First-principles data

crystal; symmetry; case; theory; remark; result
LaWO4; #88; -; r²SCAN; doubtful: the average over energy may be far from the value at the Fermi level itself, and can even change the other way; density of states within about 0.4 eV of the Fermi energy 0.483 states/eV per atom
Pb3VN3; #63; -; GGA-PBEsol; -; density of states within about 0.4 eV of the Fermi energy 0.327 states/eV per atom
TaMnSe5; P21/m; spins alternating (010) planes; BEEF-vdW; -; "density of states within about 0.4 eV of the Fermi energy 0.317 states/eV per atom; largest local magnetic moment (spin contribution) 3.428 Bohr magnetons; ΔE vs. FM start -19.42 meV per Mn atom"
Mo3Sb7; Im-3m; +2% uniaxial strain along [001]; DFT-LDA; -; density of states within about 0.4 eV of the Fermi energy 0.816 states/eV per atom
Mn5Fe2Ni7; #123; (001) plane strained biaxially by +3.6%, remaining dimensions unchanged; r²SCAN; -; "density of states within about 0.4 eV of the Fermi energy 0.590 states/eV per atom; spin polarization near the Fermi level -49.88 %; largest local magnetic moment (spin contribution) 3.977 Bohr magnetons; E_strained − E_unstrained 31.76 meV per atom; half-trace of the in-plane stress tensor (compression negative) 11.21 GPa"
V2MoS6; #2; -; r2SCAN+rVV10; -; "density of states within about 0.4 eV of the Fermi energy 0.384 states/eV per atom; spin polarization near the Fermi level 43.97 %; largest local magnetic moment (spin contribution) 1.111 Bohr magnetons"
Ti2W10Al3Cu; #42; +4.5% (001) biaxial strain; vdW-DF-C09; -; density of states within about 0.4 eV of the Fermi energy 0.803 states/eV per atom
Ta3In2S6; R32; -; AM05; -; density of states within about 0.4 eV of the Fermi energy 0.262 states/eV per atom
Zr5Ge3; #193; (0001) plane strained biaxially by +2%, remaining dimensions unchanged; r²SCAN; -; "density of states within about 0.4 eV of the Fermi energy 0.498 states/eV per atom; E_strained − E_unstrained 16.11 meV per atom; half-trace of the in-plane stress tensor (compression negative) 6.292 GPa"
Au2ZnGa3; #132; -; optB88-vdW; -; density of states within about 0.4 eV of the Fermi energy 0.329 states/eV per atom
V2Co4PtGeSi4; #107; -; MS1; -; "density of states within about 0.4 eV of the Fermi energy 0.380 states/eV per atom; spin polarization near the Fermi level 21.74 %; largest local magnetic moment (spin contribution) 0.736 Bohr magnetons"
HfWSi2C4; #156; P3m1-ordered, unlike-pair fraction 30%; r²SCAN; -; "density of states within about 0.4 eV of the Fermi energy 0.298 states/eV per atom; total energy with respect to the P3m1 configuration with 20% unlike-atom pairs 26.96 meV per atom"
TaS2; Fmm2; started as Cmm2; r2SCAN+D3(BJ); -; "density of states within about 0.4 eV of the Fermi energy 0.614 states/eV per atom; ΔE (vs. Fmm2 phase) 0.40 meV per atom"
C12H12Br4CuN2; #2; -; r2SCAN+D3(BJ); -; density of states within about 0.4 eV of the Fermi energy 0.086 states/eV per atom
Hf4Ag3PdCu4; #25; -; GGA-PBEsol; -; "density of states within about 0.4 eV of the Fermi energy 0.440 states/eV per atom; relative energy E_rel (reference: I4mm ordering) -1.784 meV per atom"
Ti2PtSiGe; #71; -; r²SCAN; doubtful: the average over energy may be far from the value at the Fermi level itself, and can even change the other way; density of states within about 0.4 eV of the Fermi energy 0.601 states/eV per atom
W2Mo2CrN5; #156; at p = 10 GPa; r²SCAN; -; density of states within about 0.4 eV of the Fermi energy 0.623 states/eV per atom
Nb4MnRu; #59; -; DFT-LDA; -; density of states within about 0.4 eV of the Fermi energy 0.781 states/eV per atom
TaNb2MoS8; P-6m2; +1.5% uniaxial strain along [1-100]; r2SCAN+D3(BJ); -; "density of states within about 0.4 eV of the Fermi energy 0.511 states/eV per atom; E_strained − E_unstrained 2.216 meV per atom; uniaxial stress σ (positive in tension) 2.549 GPa"
PbAs; #12; -1.5% axial strain in the [001] direction; rev-vdW-DF2; -; "density of states within about 0.4 eV of the Fermi energy 0.258 states/eV per atom; E_strained − E_unstrained 1.158 meV per atom; uniaxial stress σ (positive in tension) -0.844 GPa"
TiNbS4; #12; -; DFT-LDA; -; density of states within about 0.4 eV of the Fermi energy 0.364 states/eV per atom
Mg3CdHfO6; R3m; -; MS-B86bl; -; density of states within about 0.4 eV of the Fermi energy 0.283 states/eV per atom
In2SnS4; #63; lattice fixed to that of Sc2SnS4; GGA-PBEsol; -; density of states within about 0.4 eV of the Fermi energy 0.135 states/eV per atom
ordered HfSe1.8Te0.2; #156; +2% (0001) biaxial strain; vdW-DF-cx; -; density of states within about 0.4 eV of the Fermi energy 0.178 states/eV per atom